With one-shot HSE06 on r2SCAN+rVV10 orbitals and geometries, we obtain for a polar o-phase (Pca21) Hf₀.₅Zr₀.₅O₂ (011) film with 6 layers of metal ions and vacuum on both sides (P ∥ c, alternating Hf/Zr planes, 1 × (OH⁻ on the P+ face, H⁺ on the P− face) adsorbed per 37 Å²) (remark: not checked against measurements; the bare film is only metastable) an energy change from the bare film (per pair of charges put on the faces, taking up H2O, negative if favorable) of -2.949 eV.
Calculations on a polar o-phase (Pca21) ZrO₂ (001) film with 6 layers of metal ions and vacuum on both sides (polar axis c, with 2 × (OH⁻ added on the positive face and H⁺ added on the negative face) per 27 Å² cell, faces named by its polarization as cut) with PBEsol on r2SCAN+rVV10 geometries (remark: not checked against measurements; the film left that phase as it relaxed, and what it became depends on the search; rough, as the bare film leaves this phase) yield an energy change from the bare film (per pair of charges put on the faces, taking up H2O, negative if favorable) of -1.937 eV.